DFT results

Crystal & Symmetry & Theory & Result \\
\hline
Nb$_4$Zr$_2$C$_3$Sb$_3$ & C2/c & r²SCAN & states at Fermi level with spin-orbit coupling 0.34 per eV per atom \\
Mn$_2$Te$_2$S & R$\bar{3}$m & r2SCAN+rVV10 & states at Fermi level with spin-orbit coupling 0.33 per eV per atom \\
ordered NiSb$_{0.75}$As$_{0.25}$ & P$\bar{6}$m2 & r²SCAN & states at Fermi level with spin-orbit coupling 0.47 per eV per atom \\
Au$_2$PdCa$_8$ & C2/m & r²SCAN & states at Fermi level with spin-orbit coupling 0.64 per eV per atom \\
Au3Ga2Te4 & C2/c & r2SCAN+rVV10 & states at Fermi level with spin-orbit coupling 0.14 per eV per atom \\
Ga$_2$Cu$_4$Hf$_3$ & P$\bar{6}$2m & r²SCAN & states at Fermi level with spin-orbit coupling 0.41 per eV per atom \\
ZnPtEr & Pnma & r²SCAN & states at Fermi level with spin-orbit coupling 0.44 per eV per atom \\
Ba$_3$Ge$_2$Bi$_2$ & Immm & r2SCAN+rVV10 & states at Fermi level with spin-orbit coupling 0.44 per eV per atom \\
IrLaSi & P6$_3$/mmc & r²SCAN & states at Fermi level with spin-orbit coupling 0.87 per eV per atom; cohesive energy with spin-orbit coupling 5.98 eV/atom \\
Sr4HgTl3 & I4/mmm & r²SCAN & states at Fermi level with spin-orbit coupling 0.67 per eV per atom \\
RuTa$_2$ & P$\bar{3}$m1 & r²SCAN & states at Fermi level with spin-orbit coupling 0.35 per eV per atom; cohesive energy with spin-orbit coupling 7.39 eV/atom \\
Y4GaCSb & Cmcm & r²SCAN & states at Fermi level with spin-orbit coupling 0.12 per eV per atom \\
IrYB$_4$ & Cmmm & r²SCAN & states at Fermi level with spin-orbit coupling 0.17 per eV per atom; cohesive energy with spin-orbit coupling 6.52 eV/atom \\
ReOF3 & P42/mnm & r2SCAN+rVV10 & states at Fermi level with spin-orbit coupling 0.19 per eV per atom \\
ZrScCa$_2$Sb$_4$ & P2/m & r2SCAN+rVV10 & states at Fermi level with spin-orbit coupling 0.27 per eV per atom \\
AlPtNi$_{14}$ & Amm2 & r²SCAN & states at Fermi level with spin-orbit coupling 1.06 per eV per atom; cohesive energy with spin-orbit coupling 4.64 eV/atom \\